lithium gold chloride (LiAuCl4) (C2/c)
functional: r²SCAN with spin–orbit coupling
SOC-corrected r2SCAN band gap: 1.65 eV

ReH6Cl12 (P-1)
functional: r²SCAN+rVV10
electron DOS effective mass: 7.0 m0
effective density of states in the conduction band at 300 K: 4.6e+20 per cm³
separation between the lowest conduction band and the next one of the same spin: 0.01 eV
energy distance to the bottom of the conduction band of opposite spin: 0.36 eV
hole eff. mass: 4.6 m0
density of states effective mass of holes: 4.7 m0

barium uranium neptunium oxide (Ba2UNpO6) (P-1)
functional: HSE06
calculated VBM–CBM gap: 2.00 eV

nickel rhodium selenide (Ni5RhSe8) (F-43m)
functional: r2SCAN
compression modulus: 97 GPa